DFT results

Formula; Space group; System; Theory; Lowest optical phonon at the zone centre (negative if imaginary) [cm⁻¹]
ordered Al₀.₇₅In₀.₂₅As; P-43m, cubic; on the lattice of InGa3As4; GFN1-xTB (tight binding); 35.85
Nb₃Si₄C₅Ge₂; Cm, monoclinic; -; MACE-MPA-0 (machine-learned potential); 78.53